We ran r2SCAN on CsOsNbO6 (space group Imma) and found that its calculated band gap including spin-orbit coupling is 0.00 eV.